According to DFT-r2SCAN, interstitial O in Ta5Ge2Si (I4/mcm) has a binding energy Eb of one inserted O atom of 2.46 eV, a V(host + one O atom) − V(host) of 9.7 Å3 and a change in total magnetic moment of the cell on adding one O atom of 0.00 μB.

According to HSE06+D3, GaPHCl (P-3m1) has an enthalpy of formation of -0.56 eV atom⁻¹.

At the DFT-r2SCAN level, a dilute Ag solute in Hf3VC4 (C2/m) shows a solution energy of Ag on the C site of 3.25 eV, an enthalpy of solution of Ag substituting for C at the solubility limit of 3.25 eV and a change in supercell volume on replacing one carbon atom with silver of 15.7 Å3.

According to DFT-r2SCAN, a (001) slab of Fe7Au (P4/mmm) has a work function Φ of 4.66 eV.

According to DFT-r2SCAN, PrAlO3 (Pbcm) (remark: 4f moments left out) has a net magnetization of 0.00 μB per atom.

According to DFT-r2SCAN, NdHgAsO (P4/nmm) has an enthalpy of formation of -1.72 eV atom⁻¹.

At the DFT-r2SCAN level, Tc3Ge5 (P-4n2) shows a net magnetization of 0.12 μB per atom.

At the r2SCAN+rVV10 level, WTeO6 (R-3) shows an enthalpy of formation of -1.67 eV atom⁻¹.